Within transition-state theory on ωB97M-V//r²SCAN+rVV10, B2H6 adsorbed on amorphous SiO2 with 4.1×10¹⁴ OH/cm² (1.45 nm² slab cell, gas phase at 10 Pa) (remark: not checked against measurements; one patch of a glass that a learned potential made; the slab has a lower form) is found to have a log10 θ_mol,eq (fractional, non-reactive) at 250 °C of -7.0.